Computed values

GeSi2N4 (space group Pm), neutral Ge vacancy (site 1 of 2), 28-atom cell; PBEsol (remark: doubtful); net spin magnetisation per cell: 3.936 μ_B
InAl3AsSb3 (space group R3m), Cd substituting for In, 1 in 4; r2SCAN (remark: doubtful: the moment doesn't fit the electron count, so bands are partly filled on this k-mesh); net spin magnetisation per cell: 0.559 μ_B; highest spin magnetic moment among all atomic sites: 0.069 μ_B
pyrite-type magnesium difluoride, Cu incorporated on the Mg sublattice, 25% Cu; PBEsol; net spin magnetisation per cell: 1 μ_B; highest spin magnetic moment among all atomic sites: 0.730 μ_B
Ga4TeSe2S (space group P3m1), Ge substituting for Ga (site 2 of 4), 1 in 16; PBE+D3(BJ) (remark: doubtful: the moment doesn't fit the electron count, so bands are partly filled on this k-mesh); net spin magnetisation per cell: 0.556 μ_B; highest spin magnetic moment among all atomic sites: 0.076 μ_B